Computed values

HSE gives dehydroxylated pyrophyllite (Al<sub>2</sub>Si<sub>4</sub>O<sub>11</sub>) a calculated least direct gap of 6.12 eV and a calculated band gap with spin-orbit coupling of 6.12 eV.
HSE gives Rb2TeSe4 in C2/m a calculated least direct gap of 1.79 eV, a calculated band gap with spin-orbit coupling of 1.62 eV and a calculated least direct gap with spin-orbit coupling of 1.76 eV.
HSE predicts that C<sub>9</sub>H<sub>13</sub>Ga in P-1 has a calculated least direct gap of 4.45 eV and a calculated band gap with spin-orbit coupling of 4.45 eV.
HSE gives the cesium thallium copper fluoride CsTlCuF<sub>6</sub> in Imma a calculated least direct gap of 3.14 eV and a calculated band gap with spin-orbit coupling of 3.14 eV.